Computed values

| Formula | System | Theory | Remark | ΔM_spin of the FM slab upon adsorption [μB per molecule] |
|---|---|---|---|---|
| (0001) face of bare cobalt | ordered monolayer of the phosphonic acid C4H11O3P (R-PO(OH)2 → RPO3H* + ½ H2, R = butyl), areal density 3.81 nm⁻², 1-molecule supercell | r2SCAN+rVV10 on rev-vdW-DF2 geometries | not checked against measurements; uncertain by about 0.2 μB | 0.4 |